Computed values

| crystal | system | functional | remark | ⁷¹Ga quadrupolar coupling constant C_Q [MHz] |
|---|---|---|---|---|
| low-density amorphous InGaZnO4 (5.24 g/cm³) | Ga atom (bonded to 4 O; 3.63 Å from the defect) at interstitial H (charge -1; as a hydroxyl; nearest metals In at 2.5 Å, In at 2.7 Å, Zn at 2.8 Å, In at 2.8 Å and In at 3.1 Å) | LAK on r²SCAN geometries | such values missed their lab check; a learned potential made the glass; metals trap two of the electrons, and in HSE06 such forms are almost never as stable as charge +1; includes a lasting rearrangement of the glass | 17.5 |